| formula | symmetry | case | functional | remark | result |
|---|---|---|---|---|---|
| 3C-SiC | F-43m | F on C's site, net spin 0 μB at charge +3 and 1 μB at charge +2 | HISS | - | ΔQ (+3/+2) 0.57 amu^½ Å; maximum atomic displacement between charge states +3 and +2 0.10 Å |
| interstitial C near the interface of SiO2 on Si3N4 | - | 1.3 Å into the amorphous SiO2 from interface 2, bonded to 1 N + 1 O + 1 Si at charge +2, bonded to 1 O + 2 Si at charge -2 | DFT-HSE06 | one site in one model; one charge is only metastable; the defect moves or rebonds away from this site; its depth differs with its charge; this method missed its lab check; includes rebonding | ΔQ (+2/0) 22.6 amu^½ Å |